Calculated properties

AuBiOS (Cmme) by OFR2 -> N(E) within ~0.2 eV of EF 0.039 states/eV per atom
AlInZnS₄ (I-4, No. 82) by GGA-PBEsol -> volume per atom 22.1 A^3/atom
Sn₂Hf (I4/mcm, No. 140) by optPBE-vdW -> volume per atom 26.2 A^3/atom
PbSiS₂Se₂ (C2, No. 5) by PET-OMat-S (machine-learned potential) -> volume per atom 30.9 A^3/atom
RbZnAuS2 (Cmme) by r2SCAN+SOC -> electron effective mass m* 0.43 m_0
Ca₂SeTe (P4/mmm, No. 123) by rev-vdW-DF2 -> enthalpy of formation -1.89 eV/atom
Ba2PI (R3m) by PET-OMAD-S (machine-learned potential) -> elastic constant C44 11.63 GPa, Hill-averaged Poisson ratio 0.290, longitudinal acoustic velocity (polycrystalline average) 2.937 km s⁻¹, S-wave velocity of the polycrystalline material 1.598 km s⁻¹, Debye temperature from elastic constants 156.5 K
YLiCl₄ (C2/m, No. 12), +2% uniaxial strain along [010] by r2SCAN+D3(BJ) -> volume per atom 25.1 A^3/atom
TlIrHfMg (F-43m, No. 216) by TM -> electron effective mass m* 1.04 m_0
AlIn₂BSb₄ (Amm2, No. 38) by PET-OMAD-S (machine-learned potential) (remark: without LO-TO splitting) -> ω_max(Γ) 471 cm^-1
CoB (Pnma), -3% biaxial strain in the (010) plane by r²SCAN -> distance from B to its farthest first-shell neighbor 2.126 Å, strain component in the direction normal to (010) 2.802 %
MnAu2Ga (Fm-3m), +1.2% uniaxial strain along [110] by HISS -> N(E) within ~0.2 eV of EF 0.248 states/eV per atom, spin polarisation in the vicinity of the Fermi level -14.38 %, highest spin magnetic moment among all atomic sites 4.566 μB